DFT results

crystal  symmetry  system  functional  remark  result  experiment
TiSnO4 (titanium tin oxide)  Cmmm  -  HSE06  -  theoretical energy gap 3.33 eV  -
tin dioxide (SnO2)  P3_221  -  GGA-PBEsol  -  theoretical Eg^dir 1.702 eV  SnO2 (P42/mnm): band gap = 3.6 eV (bulk)
Al-Mn-Ni compound Al2MnNi  P4/mmm  -  GGA-PBE  -  a 2.801 Å; lattice parameter c 6.419 Å; crystallographic density Dx 5.525 g/cm³; average nearest-neighbour interatomic distance 2.526 Å; shortest Mn–X distance (X in the first shell) 2.598 Å; maximum distance from Mn to its first-shell neighbors 2.801 Å  -
AlNbO4  P-4m2  -  GW (G0W0@PBE)  -  theoretical Eg^dir 3.573 eV  -
mixed-valence perovskite AuCsBr3  -  -  GGA-PBE  -  lowest optical phonon frequency at Γ (imaginary shown as negative) 24.34 cm^-1  -
BiAlSe3 (bismuth aluminum selenide)  R3c  -  MACE-MPA-0 (machine-learned potential)  -  B0 45 GPa  -
ordered Hf0.5Zr0.5Ge0.5Si0.5O4  I-4  -  RPBE  -  E_f -2.61 eV/atom  -
inverse Heusler Mn2CoGe  F-43m  +1% uniaxial strain along [001], other dimensions held  SCAN  doubtful  DOS near EF (about ±0.2 eV) 0.443 states/eV per atom; average vF 2.809 10⁵ m/s; electron spin polarization in an energy window around EF 95.82 %; largest local magnetic moment (spin contribution) 3.240 μ_B  -